Crystal  Symmetry  Functional  Bulk modulus [GPa]
Sc7TiV7O28(CO4)  Fmm2  r2SCAN  160
KLa4Pd15  P4/mmm  r2SCAN  104
Na4Si3B3O12Br  P-43n  r2SCAN+rVV10  100
ThCo4Pb  I-4m2  r2SCAN  113
Na3C2As  R-3m  PBEsol  41
U3Pt4  R-3  r2SCAN  122
Mo3SiAs3  P63/m  r2SCAN+rVV10  109
ZnAlAsS  R3m  r2SCAN  74
Ta3VP4  Pmm2  PBEsol  211
Na2Y2B2TeO10  P21/c  r2SCAN  107
LiMgAlS3  Cc  r2SCAN  50
Na3Mg2TaO6  C2/m  r2SCAN  112